Task: estimate the r2SCAN with half a core hole result for an O atom (neighbours Ga at 1.90 Å (which has 4 O), In at 2.12 Å (5 O), In at 2.30 Å (5 O), In at 2.59 Å (6 O); 3.93 Å from the defect) at an O vacancy (charge +2; the missing O was bonded to 1 In, 1 Ga and 1 Zn; nearest metals In at 2.2 Å, Ga at 2.4 Å, Zn at 2.7 Å, Zn at 2.8 Å and In at 3.2 Å) in InGaZnO4 (amorphous) (1 eV broadening, energy scale calibrated to ZnO's measured peak) (remark: not checked against measurements; a learned potential made the glass).
Answer: O K-edge XAS peak cross-section (1st of 2 peaks) 1.27 Mb and X-ray absorption cross-section σ at the 2nd of 2 O K-edge peaks 1.03 Mb

Q: What does r2SCAN with a full core hole give for an O atom (neighbours Ga at 1.87 Å (which has 4 O), In at 2.20 Å (5 O), In at 2.26 Å (3 O), In at 2.43 Å (6 O); 3.08 Å from the defect) at an O vacancy (charge 0; the missing O was bonded to 2 In and 1 Zn; nearest metals In at 1.3 Å, In at 2.2 Å, Zn at 2.8 Å, Ga at 3.2 Å and In at 3.5 Å) in In-Ga-Zn oxide (amorphous, 3:1:1 metal atomic ratio) (1 eV broadening, energy scale calibrated to ZnO's measured peak) (remark: not checked against measurements; a learned potential made the glass; includes a lasting rearrangement of the glass)?
A: The O K-edge XAS peak cross-section (1st of 3 peaks) is 1.08 Mb, the X-ray absorption cross-section σ at the 2nd of 3 O K-edge peaks is 0.91 Mb and the absolute height of the 3rd of 3 oxygen K-edge absorption peaks is 0.45 Mb.

Q: What does LAK with a full core hole on r2SCAN geometries give for an O atom (neighbours In at 2.05 Å (which has 4 O), In at 2.12 Å (6 O), In at 2.20 Å (5 O); 2.12 Å from the defect) at an O vacancy (charge +2; the missing O was bonded to 4 In; nearest metals In at 2.2 Å, In at 2.5 Å, In at 2.9 Å, In at 3.0 Å and In at 3.6 Å) in In2O3 (amorphous) (1 eV broadening, energy scale calibrated to ZnO's measured peak) (remark: not checked against measurements; a learned potential made the glass)?
A: The O K-edge XAS peak cross-section (1st of 3 peaks) is 1.03 Mb, the X-ray absorption cross-section σ at the 2nd of 3 O K-edge peaks is 0.67 Mb and the absolute height of the 3rd of 3 oxygen K-edge absorption peaks is 0.42 Mb.

Q: What does LAK with a full core hole on r2SCAN geometries give for an O atom (neighbours In at 2.04 Å (which has 5 O), In at 2.07 Å (5 O), In at 2.08 Å (5 O)) in In-Ga-Zn oxide (amorphous, 3:1:2 metal atomic ratio) (defect-free, quenched sample 3, 1 eV broadening, energy scale calibrated to ZnO's measured peak) (remark: not checked against measurements; a learned potential made the glass)?
A: The O K-edge XAS peak cross-section (1st of 2 peaks) is 0.96 Mb and the X-ray absorption cross-section σ at the 2nd of 2 O K-edge peaks is 0.44 Mb.